First-principles data

RPBE gives interstitial O impurity at an asymmetric Σ27 grain boundary in fcc Cu, (1 4̄ 1)/(1̄1 4̄ 5), misorientation 35.4° (position 2 in the MLIP stability order of 91 sites (most stable = 1), coverage of 1.23 solute atoms per nm²) (remark: not checked against measurements) a solute segregation energy with respect to the most stable solute site in bulk Cu (negative for attraction) of -1.12 eV.